compound, case, theory, remark, ⁷¹Ga quadrupole coupling constant (C_Q) [MHz]
melt-quenched amorphous InGaZnO₄ (quench rate 270 K/ps), "Ga atom (bonded to 5 O at 1.86 to 2.05 Å), undefected host, quenched structure no. 4", r2SCAN with semicore states, such values missed their lab check; a learned potential made the glass, 7.6